Simulation summary

Calculations on the bond scission of adsorbed SiH3Cl that gives SiH2Cl* and H* on copper (111) with rev-vdW-DF2 (remark: not checked against measurements) yield a reaction energy with each species adsorbed separately of -0.43 eV.
With ωB97M-V/SMD//B3LYP-D4, we obtain for the second transition state in the aqueous cleavage of the Ge-N bond of Ge(OH)3-NHGeH3 (a cluster model of germanium oxynitride) by F⁻ (3 further explicit waters, etchant at 1 mol/L, associative path; at this point: H transfer) a Ge-N Wiberg bond order (bond to the leaving group) of 0.59, an intrinsic atomic orbital partial charge on the central germanium atom of 1.71 e and a leaving N atom charge (IAO) of -0.96 e.